monoclinic ZnN₆ in C2, monoclinic was studied in mBEEF (remark: doubtful: it includes the strain energy of another functional's geometry), where its E_form equals 0.39 eV/atom. When ZnN6 (phase not stated) is measured, the formation enthalpy is 50.8 kcal/mol.

Within r2SCAN meta-GGA, Nb8MnReMo2 in C2/m is found to have an E_form of -0.12 eV/atom.

trigonal WCo₄Al in P3̄m1, trigonal was studied in HSE06 hybrid DFT (remark: doubtful: it includes the strain energy of another functional's geometry), where its E_form equals -0.01 eV/atom.

Cs2TlCl5 in I4mm was studied in r2SCAN meta-GGA, where its E_form equals -1.64 eV/atom.